Simulation summary

We ran r2SCAN+U on Cu2CoO4 (Fd-3m) and found that its absorption of a small sphere in water (400 to 700 nm) is 19 μm²/μm³ and its absorption of a small sphere in water (700 to 1350 nm) is 2.0 μm²/μm³.
We ran r2SCAN on Nb₆Mo₅Pt (Immm) and found that its absorption of a small sphere in water (400 to 700 nm) is 11 μm²/μm³ and its absorption of a small sphere in water (700 to 1350 nm) is 2.9 μm²/μm³.
We ran r2SCAN on YPt₂ZnGa (I-4m2) and found that its absorption of a small sphere in water (400 to 700 nm) is 24 μm²/μm³ and its absorption of a small sphere in water (700 to 1350 nm) is 4.0 μm²/μm³.
When YCoAl5 (P4/mmm) is calculated with r2SCAN, the absorption of a small sphere in water (400 to 700 nm) is 12 μm²/μm³ and the absorption of a small sphere in water (700 to 1350 nm) is 6.2 μm²/μm³.
We ran r2SCAN on Ca₂Au₃In₄Ge₂ (Cmmm) and found that its absorption of a small sphere in water (400 to 700 nm) is 16 μm²/μm³ and its absorption of a small sphere in water (700 to 1350 nm) is 5.9 μm²/μm³.
We ran r2SCAN on Eu₃Pd₂ (R-3) and found that its absorption of a small sphere in water (400 to 700 nm) is 23 μm²/μm³ and its absorption of a small sphere in water (700 to 1350 nm) is 6.4 μm²/μm³.
We ran r2SCAN+rVV10 on half-Heusler GdPtBi and found that its absorption of a small sphere in water (400 to 700 nm) is 12 μm²/μm³ and its absorption of a small sphere in water (700 to 1350 nm) is 2.5 μm²/μm³.
When WRuB (C2/m) is calculated with r2SCAN, the absorption of a small sphere in water (400 to 700 nm) is 8.2 μm²/μm³ and the absorption of a small sphere in water (700 to 1350 nm) is 4.4 μm²/μm³.